triclinic V2SiO5 (space group P-1, #2) by HSE06 → calculated Eg 2.99 eV
tetragonal Ti4CO (space group I41md, #109) by r²SCAN with the coupling to phonons → electronic heat capacity coefficient calculated with r2SCAN, after any correction for spin-orbit interaction 6.72 mJ/(mol K²)
orthorhombic Tl3Sn2Bi4 (space group Cccm, #66) by r²SCAN+rVV10 → intermediate principal plasma energy normalized to the largest 0.89, solar absorptance of a flat surface 25 %, daylight transmittance at a film thickness of 200 nm 0.00 %, quasi-static Q_LSPR (−ε1/ε2) at 555 nm 0.59, reflectance at 555 nm 67 %, reflectivity difference ΔR between polarisations at λ = 555 nm 18 points
ε-VO(PO4) (space group Cc) by r2SCAN → shear modulus 42 GPa, Young's modulus E 102 GPa
monoclinic ScSe3 (space group P21/m, #11) by HSE06 with spin-orbit coupling → HSE06+SOC band gap 0.00 eV, topological gap (HSE06) 0.00 eV
orthorhombic La2ZrO5 (space group Pnma, #62) by HSE06 → calculated minimum vertical gap between the valence and conduction bands 5.26 eV, calculated Eg^SOC 5.25 eV, crystal density 5.99 g/cm3, E_hull (compound itself excluded from the hull) 21 meV/atom
tetragonal Ag2ZnSiS4 (space group I-4, #82) by r²SCAN+rVV10 → bulk modulus B0 72 GPa
hexagonal ThRhGa (space group P-62m, #189) by r2SCAN → crystal density 11.01 g/cm3, E_hull (compound itself excluded from the hull) -56 meV/atom, cohesive energy 5.68 eV atom⁻¹, total density of states (TDOS) at EF 0.59 per eV per atom
orthorhombic Ca2Ga4Si5O18 (space group Cccm, #66) by r²SCAN, from the elastic constants → longitudinal elastic wave velocity of the polycrystalline aggregate 7.61 km s⁻¹, S-wave velocity VS of the polycrystalline aggregate 3.78 km s⁻¹, elastic Debye temperature 508 K
CrO(PO4) (space group P4/n) by HSE06, on the structure from r²SCAN+rVV10 → electronic contribution to the dielectric constant 3.95
cubic Sc3SnB (space group Pm-3m, #221) by r2SCAN → shear modulus 75 GPa, Young's modulus E 175 GPa
beta-TaON (space group P21/c, #14) by HSE06 → calculated Eg 3.13 eV [measured: band gap 2.5 eV (approximate value)]
Al4SiC4 (space group P63mc) by r2SCAN → lattice thermal conductivity along the a axis at 300 K from the Boltzmann transport equation with r2SCAN 32.30 W/m-K, lattice contribution to the thermal conductivity along b at 300 K (Boltzmann transport, r2SCAN meta-GGA) 32.30 W/m-K, phonon thermal conductivity along the c axis at 300 K from r2SCAN Boltzmann transport calculations 20.23 W/m-K, phonon MFP at 50% of cumulative κL at 300 K from the Boltzmann transport equation with r2SCAN 46.7 nm, isotopically pure average lattice thermal conductivity at 300 K (r2SCAN, BTE) 28.51 W/m-K, four-phonon contribution to the total scattering rate of heat-carrying phonons at 300 K (BTE, r2SCAN) 3.3 %
tetragonal MnInAlS4 (space group I-4, #82) by an independent-particle absorption spectrum (r²SCAN+rVV10, shifted to HSE06's gap) → maximum theoretical power conversion efficiency (PCE) of a solar absorber layer 30 nm thick 0.37 %, calculated blueshift of the optical absorption onset from the electronic band gap 0.14 eV, birefringence Δn at 589 nm 0.030, refractive index n (λ = 589 nm) 2.37
orthorhombic Li2La2Si3 (space group Cmcm, #63) by r2SCAN → net spin moment 0.00 μB/atom
CuNi4S8 (space group F-43m), (311) surface by r2SCAN → E_surf 0.55 J/m²
monoclinic YSb3S6(20-1) slab (space group P21/m, #11) by r²SCAN+rVV10 (remark: perhaps lowered by a distortion) → E_surf 0.33 J/m²
rhombohedral Zn2Ga2O5 (space group R3m, #160) by r2SCAN → crystal density 5.94 g/cm3, E_hull (compound itself excluded from the hull) 89 meV/atom, cohesive energy 4.38 eV atom⁻¹
cubic HoTl (space group Pm-3m, #221) by r2SCAN → E_f -0.43 eV atom⁻¹
trigonal InSiSe3 (space group P-31m, #162) by r²SCAN+rVV10 → net spin moment 0.00 μB/atom
SiS (space group Pnma), (210) surface by r²SCAN+D4 → E_surf 0.18 J/m²
tetragonal CaW2Al4(101) slab (space group I4/mmm, #139) by r2SCAN → E_surf 1.76 J/m²
orthorhombic YCrB4(211) slab (space group Pbam, #55) by PBEsol → work function Φ 4.07 eV
rhombohedral CdAl4As4Se (space group R3m, #160) by r²SCAN+rVV10 → calculated Kane parameter Ep for the transition across the lowest direct bandgap 7.25 eV